Simulation summary

With transition-state theory on r2SCAN+rVV10, we obtain for a single Mo adatom on two layers of pseudomorphic Zn on Cu(111) (remark: not checked against measurements; the adatom is metastable, as it's lower once it enters or rearranges the surface; functionals disagree on its spin; the added element's arrangement is assumed) a hopping rate per path in the easiest direction at 25 °C of 4.5e+11 s⁻¹.
Calculations on a single Mo adatom on Ru(0001) with Au in a quarter of its top layer with transition-state theory on PBEsol with r2SCAN+rVV10's prefactor (remark: not checked against measurements; the added element's arrangement is assumed) yield a hopping rate per path in the easiest direction at 25 °C of 6.7e-19 s⁻¹, a hopping rate per path in the easiest direction at 100 °C of 1.1e-12 s⁻¹, a hopping rate per path in the easiest direction at 250 °C of 1.3e-05 s⁻¹ and a hopping rate per path in the easiest direction at 400 °C of 0.11 s⁻¹.
Calculations on a lone Ru adatom on the Mo-alloyed W(110) surface, with Mo in 25% of top-layer sites with transition-state theory on r2SCAN+rVV10 (remark: not checked against measurements; the added element's arrangement is assumed) yield a hopping rate per path in the easiest direction at 25 °C of 2.2e-05 s⁻¹, a hopping rate per path in the easiest direction at 100 °C of 0.058 s⁻¹, a hopping rate per path in the easiest direction at 250 °C of 440 s⁻¹ and a hopping rate per path in the easiest direction at 400 °C of 63000 s⁻¹.